We ran optPBE-vdW on neutral Mo on the Pt site (Mo_Pt) in Mo2NbPt (P42/mmc, #131) (32-atom supercell) and found that its density of states within about 0.4 eV of the Fermi level is 1.049 states/eV per atom.
When In4TaTi5 (P4/mmm, #123) is calculated with PBEsol, the density of states within about 0.4 eV of the Fermi level is 1.002 states/eV per atom.